{"formula": "Ta₃Mn", "sg": "P4/mmm", "xc": "r²SCAN", "Debye characteristic temperature from elastic data [K]": 243.6}
{"formula": "MgZn₂S₂Se", "sg": "I-4m2", "xc": "LDA", "Debye characteristic temperature from elastic data [K]": 298.7}
{"formula": "Ni₅AgSn₂", "sg": "Amm2", "xc": "GGA-PBEsol", "Debye characteristic temperature from elastic data [K]": 339.2}
{"formula": "Ga6NP4As", "sg": "R3", "xc": "GFN1-xTB (tight binding)", "Debye characteristic temperature from elastic data [K]": 361.1}
{"formula": "TiVNi", "sg": "I4mm", "xc": "GGA-PBEsol", "Debye characteristic temperature from elastic data [K]": 372.1}
{"formula": "MgHf₂Ti", "sg": "P4/mmm", "xc": "HSE06", "Debye characteristic temperature from elastic data [K]": 298.5}
{"formula": "HfZrInAl", "sg": "P4mm", "xc": "HSE06", "Debye characteristic temperature from elastic data [K]": 332.8}
{"formula": "ZrGe₅N₈", "sg": "R-3m", "xc": "GGA-PBEsol", "Debye characteristic temperature from elastic data [K]": 681.5}
{"formula": "MgCd₃Zn₃Se₇", "sg": "R3m", "xc": "GGA-PBEsol", "Debye characteristic temperature from elastic data [K]": 218.3}
{"formula": "Zr₂CO", "sg": "P4/mmm", "xc": "HSE06", "Debye characteristic temperature from elastic data [K]": 655.7}
{"formula": "CoAsTe", "sg": "Pmn2₁", "xc": "GGA-PBEsol", "Debye characteristic temperature from elastic data [K]": 396.0}
{"formula": "BeMgSi₂As₄", "sg": "I-42m", "xc": "GGA-PBEsol", "Debye characteristic temperature from elastic data [K]": 381.6}
{"formula": "Li2TeF6", "sg": "P-31m", "xc": "GGA-PBEsol", "Debye characteristic temperature from elastic data [K]": 404.9}
{"formula": "TiNbRu₂", "sg": "P4/mmm", "xc": "GGA-PBEsol", "Debye characteristic temperature from elastic data [K]": 378.6}
{"formula": "Sr₂BiCl", "sg": "R-3m", "xc": "AM05", "Debye characteristic temperature from elastic data [K]": 164.9}
{"formula": "Sr3CaZn2N3Cl3", "sg": "Cm", "xc": "r²SCAN", "Debye characteristic temperature from elastic data [K]": 321.1}
{"formula": "Mg₃Zn₃S₄Se₂", "sg": "P3m1", "xc": "GGA-PBEsol", "Debye characteristic temperature from elastic data [K]": 300.2}
{"formula": "Rb2SeO2F4", "sg": "I4/mmm", "xc": "HSE06", "Debye characteristic temperature from elastic data [K]": 183.7}
{"formula": "Mg₃HgZn₂Te₆", "sg": "P3m1", "xc": "GGA-PBEsol", "Debye characteristic temperature from elastic data [K]": 175.1}
{"formula": "Sc₃Sb₂Se", "sg": "Immm", "xc": "GGA-PBEsol", "Debye characteristic temperature from elastic data [K]": 329.0}
{"formula": "Ba3Hf2ZrO9", "sg": "Cmmm", "xc": "GGA-PBEsol", "Debye characteristic temperature from elastic data [K]": 496.8}
{"formula": "Sc₃AlSi₂", "sg": "Immm", "xc": "LDA", "Debye characteristic temperature from elastic data [K]": 564.6}
{"formula": "ordered SrSe₀.₈Te₀.₂", "sg": "I4/m", "xc": "GGA-PBEsol", "Debye characteristic temperature from elastic data [K]": 252.7}
{"formula": "SrNi₂Si", "sg": "R-3m", "xc": "HSE06", "Debye characteristic temperature from elastic data [K]": 331.9}